Computed values

## Y2Zr2Ir4AlGa (C222)
DFT-PBEsol results
remark: doubtful: the cell and its end members may not have kept one structure
formation energy referenced to the I-4m2 phases of YZrIr2Al and YZrIr2Ga: 0.867 meV atom⁻¹